Calculations on a (1 1 1) slab of monoclinic SnTe5 in P2/m, #10 with r2SCAN yield a γ_surf of 0.2 J m-2.
Calculations on a (0 1 -1) slab of triclinic LiCa7O16 in P1, #1 with r2SCAN (remark: may be polar) yield a γ_surf of 0.6 J m-2.
Calculations on a (1 1 0) slab of tetragonal Pd3Sc5 in P4/mmm, #123 with r2SCAN yield a γ_surf of 1.3 J m-2.
With r2SCAN, we obtain for a (1 0 1) slab of tetragonal Al8Cu4Ag3KTe16 in I-4, #82 (remark: may be polar) a γ_surf of 0.4 J m-2.
With RPBE, we obtain for a (1 1 0) slab of tetragonal Al4Co2Fe in I4/mmm, #139 a γ_surf of 1.8 J m-2.
With r2SCAN, we obtain for a (2 0 1) slab of monoclinic CoTa5 in C2/m, #12 a γ_surf of 2.8 J m-2.
Calculations on a (10-11) slab of hexagonal SrLiP in P63/mmc, #194 with r2SCAN+rVV10 yield a γ_surf of 0.9 J m-2.
Calculations on the (01-12) surface of Ti6GaC in R-3 with r2SCAN yield a γ_surf of 2.0 J m-2.
With r2SCAN+U, we obtain for a (1 1 0) slab of monoclinic MnSiO3 in C2/c, #15 a γ_surf of 0.8 J m-2.
Calculations on a (11-26) slab of rhombohedral Ni6HfSi4 in R-3m, #166 (spin-paired calculation) with PBEsol yield a γ_surf of 2.1 J m-2.
With r2SCAN, we obtain for a (0 0 1) slab of tetragonal SnCd2Gd in P4/mmm, #123 a γ_surf of 0.8 J m-2.
Calculations on a (1 1 0) slab of monoclinic CdAg2SiTe3Se in Cm, #8 with r2SCAN yield a γ_surf of 0.3 J m-2.
With r2SCAN, we obtain for the (105) surface of Y2TiN in Immm a γ_surf of 1.2 J m-2.
With r2SCAN, we obtain for a (21-31) slab of hexagonal AlCuHo in P-62m, #189 a γ_surf of 1.5 J m-2.
With r2SCAN+U, we obtain for the (102) surface of BiFe7(PO4)8 in P1 (remark: perhaps lowered by a distortion) a γ_surf of 0.6 J m-2.
Calculations on a (3 1 0) slab of cubic perovskite TaSrO3 in Pm-3m, #221 with r2SCAN+rVV10 yield a γ_surf of 1.4 J m-2.
With r2SCAN, we obtain for a (1 3 0) slab of orthorhombic La2Sr2O5 in Cmcm, #63 a γ_surf of 0.7 J m-2.
Calculations on a (3 1 0) slab of monoclinic Pt3Co7 in C2/m, #12 with r2SCAN+rVV10 yield a γ_surf of 2.5 J m-2.
With r2SCAN+rVV10, we obtain for a (4 1 0) slab of orthorhombic CdBaSb2 in Pnma, #62 a γ_surf of 0.6 J m-2.
Calculations on a (0 0 1) slab of orthorhombic MoHfSi in Pnma, #62 with r2SCAN yield a γ_surf of 2.6 J m-2.
With r2SCAN, we obtain for a (0 1 0) slab of orthorhombic Sr2SiS4 in Pnma, #62 a γ_surf of 0.6 J m-2.
Calculations on the (110) surface of Sc2OsPt in Fm-3m with r2SCAN yield a γ_surf of 2.0 J m-2.
With r2SCAN, we obtain for the (081) surface of Mg5Zn6 in Cmmm a γ_surf of 0.8 J m-2.
With LDA, we obtain for a (11-26) slab of rhombohedral Ti3ON in R3c, #161 a γ_surf of 2.5 J m-2.
With r2SCAN+rVV10, we obtain for a (1 0 0) slab of cubic HfLa3O in Pm-3m, #221 a γ_surf of 1.1 J m-2.
With r2SCAN, we obtain for a (1 0 0) slab of triclinic Ba3Te4O11 in P-1, #2 a γ_surf of 0.4 J m-2.
Calculations on a (1 1 1) slab of tetragonal Al2PtNi in P4/mmm, #123 (spin-paired calculation) with r2SCAN yield a γ_surf of 1.6 J m-2.
Calculations on a (10-11) slab of trigonal ZnPt2Ba6 in P-31m, #162 with r2SCAN yield a γ_surf of 0.4 J m-2.
Calculations on a (1 0 7) slab of tetragonal Ni4Ta3 in I4/mmm, #139 (spin-paired calculation) with r2SCAN yield a γ_surf of 2.8 J m-2.
Calculations on the (10-1) surface of Mn9Co4Ga11 in C2/m with r2SCAN (remark: perhaps lowered by a distortion) yield a γ_surf of 1.5 J m-2.
With r2SCAN, we obtain for the (100) surface of Al2SiTe in I-42d a γ_surf of 0.8 J m-2.
With r2SCAN, we obtain for a (3 2 1) slab of cubic Hg3Ca4Sb in Im-3m, #229 a γ_surf of 0.7 J m-2.